First-principles data

DFT (r2SCAN) run on Ag4ZrS4 [I-42m] (remark: without LO-TO splitting) finished: highest zone-center phonon frequency = 381 cm-1
DFT (r2SCAN) run on Sr₂LaSbO₆ [P2₁/c] (remark: without LO-TO splitting) finished: highest zone-center phonon frequency = 699 cm-1
DFT (r2SCAN) run on K₃NiO₂ [P4₂/mnm] (remark: without LO-TO splitting) finished: highest zone-center phonon frequency = 683 cm-1
DFT (r2SCAN) run on Sr₂PtN₂ [I4/mmm] (remark: without LO-TO splitting) finished: highest zone-center phonon frequency = 743 cm-1